Calculated properties

low-density a-InGaZnO4 (ρ = 5.24 g/cm³), O atom (neighbours Ga at 1.84 Å (which has 4 O), Zn at 2.05 Å (5 O), In at 2.07 Å (3 O); 3.35 Å from the defect) at an O vacancy with one H 2.5 Å away (charge 0; as H on metal; the missing O was bonded to 1 In, 1 Ga and 1 Zn; the metals nearest to the vacant site are In at 2.0 Å, Zn at 2.2 Å, In at 2.6 Å, Ga at 3.1 Å and Zn at 3.1 Å)
functional: HSE06 on r2SCAN geometries
remark: a learned potential made the glass; this form is never the stable one in HSE06
s-projected atomic spin population (PAW sphere): 0.004 electrons
p-projected spin density integrated over the atomic PAW sphere: 0.043 electrons